{"formula": "amorphous InGaZnO4 of low density (5.24 g/cm³)", "case": "Zn atom (bonded to 4 O; 2.70 Å from the defect) (the higher in coupling of 2 such) at interstitial H (charge +1; as a hydroxyl; nearest metals Zn at 2.7 Å, Zn at 2.7 Å, Zn at 2.7 Å, Zn at 3.5 Å and In at 3.8 Å)", "xc": "r2SCAN", "remark": "such values missed their lab check; a learned potential made the glass", "quadrupole coupling C_Q of ⁶⁷Zn [MHz]": 38.3, "field-gradient asymmetry η": 0.43}